Computed values

Task: estimate the LAK on r2SCAN geometries result for a Ga atom (bonded to 5 O; 3.24 Å from the defect) at interstitial H (charge -1; as a hydroxyl; nearest metals In at 2.5 Å, In at 2.7 Å, Ga at 2.9 Å, In at 3.0 Å and Ga at 3.0 Å) in InGaZnO₄ in a low-density amorphous state at 5.53 g/cm³ (remark: such values missed their lab check; a learned potential made the glass; it may ionize in a larger cell; metals trap two of the electrons, and in HSE06 such forms are almost never as stable as charge +1; the sign means little, as η is near 1).
Answer: ⁷¹Ga C_Q 6.0 MHz